ordered CaS$_{0.5}$Se$_{0.5}$ in P4/mmm, tetragonal was studied in PET-OMat-S (machine-learned potential), where its atomic volume equals 25.0 Å^3/atom. HfRuI$_{6}$ in P-31m, trigonal was studied in rVV10, where its frequency of the lowest Γ-point optical mode (negative values denote imaginary frequencies) equals -48.84 cm⁻¹. Y$_{3}$Pd$_{2}$Al in P4/mmm, tetragonal was studied in PBEsol+SOC, where its density of states within about 0.2 eV of the Fermi energy equals 0.627 states/eV per atom. Within DFT-PBEsol, CaCuSi$_{3}$ in I4mm, tetragonal is found to have an atomic volume of 16.6 Å^3/atom.